Within B3LYP-D4/C-PCM, the fourth transition state in the aqueous cleavage of the Ti-O bond of Ti(OH)3-OSi(OH)3 (a cluster model of a silicate of Ti) by H3PO4 (3 further explicit waters, etchant at 1 mol/L, a path on which the metal first binds the new group; at this point: Ti-O breaks) is found to have a Ti-O distance (bond to the leaving group) of 2.720 Å and a magnitude of the imaginary frequency of 62 cm-1.